Simulation summary

Q: What does transition-state theory on optB88-vdW//r2SCAN+rVV10 give for the reaction [C4H10O3Si]H* + Ru(EtCp)2 → [C4H10O3Si]Ru(EtCp)* + EtCpH (Ru(EtCp)2 = bis(ethylcyclopentadienyl)ruthenium) at a full inhibitor layer of butyltrihydroxysilane (bound by Si(nBu)(OH)3 → SiC4H11O3* + ½ H2; 5.6 per nm²) on bare TiN(100) (1.78 nm² cell, gas at 10 Pa) (remark: not checked against measurements; from a constrained structure, not a true saddle; with estimated vibrations)?
A: The log10 of the reaction probability per impingement at T = 250 °C is -82.9.

Q: What does transition-state theory with Eckart tunneling on ωB97M-V//ωB97X-D3(BJ) give for the gas-phase formation of SiHCl₃ and SiCl(CH₃)₃ from SiCl₄ and SiH(CH₃)₃ via ligand exchange (remark: not checked against measurements)?
A: The log10(k∞/k_coll) at 100 °C is -28.1, the log10(k∞/k_coll) at 200 °C is -23.2, the log10(k∞/k_coll) at 300 °C is -20.0 and the log10(k∞/k_coll) at 400 °C is -17.8.

Task: estimate the transition-state theory on optB88-vdW//r2SCAN+rVV10 result for the reaction O-H* + Hf(NMe2)4 → O-Hf(NMe2)3* + HNMe2 (Hf(NMe2)4 = tetrakis(dimethylamido)hafnium) at a full inhibitor layer of butanethiol (bound by BuSH + OH* → C4H9S* + H2O; 3.1 per nm²), less one molecule per cell, on amorphous Ta₂O₅ surface bearing 4.7 OH groups per nm² (lateral cell area 1.27 nm², under 10 Pa of gas) (remark: not checked against measurements; an upper limit; one patch of a glass that a learned potential made; the slab has a lower form; with estimated vibrations).
Answer: log10 of the reaction probability per impingement at T = 250 °C 0.0

Task: estimate the transition-state theory on optB88-vdW//r2SCAN+rVV10 result for the reaction Mo(PhEt)2 → C16H19Mo* + H* (by C-H scission; Mo(PhEt)2 = bis(ethylbenzene)molybdenum) at a full inhibitor layer of butanethiol (bound by BuSH → C4H9* + S* + ½ H2; 2.7 per nm²) on bare W(110) slab (lateral cell area 1.48 nm², under 10 Pa of gas) (remark: not checked against measurements; a structure isn't fully relaxed; an unconfirmed saddle; the inhibitors move aside, over an unknown barrier; with estimated vibrations).
Answer: log10 of the reaction probability per impingement at T = 250 °C -6.2

Q: What does transition-state theory on HSE06-D3(BJ)//r2SCAN+rVV10 give for the reaction [C4H9O3P]H* + MoCl5 → [C4H9O3P]MoCl4* + HCl at a full inhibitor layer of butylphosphonic acid (bound by BuPO3H2 + OH* → PC4H10O3* + H2O; 3.4 per nm²), less one molecule per cell, on amorphous SiO₂ surface bearing 4.1 OH groups per nm² (lateral cell area 1.45 nm², under 10 Pa of gas) (remark: not checked against measurements; no saddle was found; one patch of a glass that a learned potential made; the products lie above the transition state; the slab has a lower form; with estimated vibrations)?
A: The log10 of the reaction probability per impingement at T = 400 °C is -0.1.

Task: estimate the transition-state theory on HSE06-D3(BJ)//r2SCAN+rVV10 result for the reaction MoOCl4 → MoOCl3* + Cl* on unpassivated a-HfO₂ slab without adsorbates (lateral cell area 1.19 nm², under 10 Pa of gas) (remark: r2SCAN+rVV10 missed its lab check on sticking probabilities; an upper limit; no saddle was found; one patch of a glass that a learned potential made).
Answer: log10 of the reaction probability per impingement at T = 250 °C 0.0

Q: What does transition-state theory with Eckart tunneling on ωB97M-V//ωB97X-D3(BJ) give for the gas-phase insertion SiCl(CH3)3 + SiCl2 → CH3SiCl(CH3)SiCl2CH3 (remark: this method missed its lab check on rates; may be far slower at low pressure)?
A: The log10(k∞/k_coll) at 100 °C is -22.3, the log10(k∞/k_coll) at 200 °C is -18.9, the log10(k∞/k_coll) at 300 °C is -16.7 and the log10(k∞/k_coll) at 400 °C is -15.1.

Q: What does transition-state theory with Eckart tunneling on ωB97M-V//ωB97X-D3(BJ) give for the gas-phase abstraction Ru(cymene)(chd) + OH → Ru(cyclo[C(CH(CH3)2)CHCHC(CH2)CHCH])(chd) + H2O (chd: 1,3-cyclohexadiene, cymene: p-cymene) (remark: not checked against measurements; overstated, as the saddle lies below the reactants)?
A: The log10(k∞/k_coll) at 100 °C is 0.0, the log10(k∞/k_coll) at 200 °C is -0.1, the log10(k∞/k_coll) at 300 °C is -0.4 and the log10(k∞/k_coll) at 400 °C is -0.9.